First-principles data

O vacancy with an extra NH near the interface between amorphous InGaZnO4 and its amorphous SiO2 overlayer (structural model 2), 3.2 Å from interface 1 on the amorphous InGaZnO4 side
functional: HISS
remark: one site in one model; a nearby site is lower; a lower state of another sort isn't counted; a lower structure may be missing; the passivant doesn't stay bonded at the defect; not checked against measurements
E_pass (N2 and H2 molecular references, < 0 if exothermic) at EF = E_midgap of amorphous InGaZnO4: -0.10 eV
ΔE for passivation by NH3 with H2 released, negative if exothermic, EF at mid-gap of a-InGaZnO4: 1.13 eV